Calculated properties

Cd3Zn3S4Se2 (space group P3m1, No. 156); WC; reciprocal of the direction-averaged inverse hole effective mass 0.305 m_0
Mg2YNbO6 (space group R3, No. 146); r2SCAN (remark: doubtful); reciprocal of the direction-averaged inverse hole effective mass 3.953 m_0
Nb2Fe3Sn2 (space group R3m, No. 160); LDA; reciprocal of the direction-averaged inverse hole effective mass 1.107 m_0
Zr2Pt2GeSn (space group R3m, No. 160); WC; reciprocal of the direction-averaged inverse hole effective mass 0.426 m_0
CdPbTeO6 (space group P312, No. 149); r2SCAN+rVV10; reciprocal of the direction-averaged inverse hole effective mass 1.348 m_0
SnSi5 (space group Cmc21); GLLB-SC; reciprocal of the direction-averaged inverse hole effective mass 0.308 m_0
InGaAl2Sb4 (space group Cm); WC; reciprocal of the direction-averaged inverse hole effective mass 0.089 m_0
Li2Ba2SbBi (space group P-6m2, No. 187); optB88-vdW; reciprocal of the direction-averaged inverse hole effective mass 0.172 m_0; VRH shear modulus G 24.04 GPa; Hill-averaged Young's modulus 57.23 GPa; elastic stiffness coefficient c11 68.39 GPa; elastic stiffness coefficient c12 12.35 GPa
Cd2MnI6 (space group P-31m, No. 162); rVV10 (remark: doubtful); reciprocal of the direction-averaged inverse hole effective mass 0.759 m_0
magnesium tungstate (MgWO4) (space group C2/c, No. 15); r2SCAN+rVV10 (remark: doubtful); reciprocal of the direction-averaged inverse hole effective mass 1.498 m_0
Y4Ge2BrCl3 (space group Cm, No. 8); HSE06+D3(BJ); reciprocal of the direction-averaged inverse hole effective mass 0.534 m_0; enthalpy of mixing ΔH_mix from the P-3m1 end members Y2GeCl2 and Y2GeBr2 1.868 meV atom⁻¹
ordered ZnSe0.5Te0.5 (space group Pmc21, No. 26); LDA; reciprocal of the direction-averaged inverse hole effective mass 0.212 m_0